When TiIrCo2 (space group P4/mmm) is calculated with DFT (r2SCAN), the ab-plane ρ × λ is 8.752 10⁻¹⁶ Ω m² and the (ρλ)_c is 6.407 10⁻¹⁶ Ω m².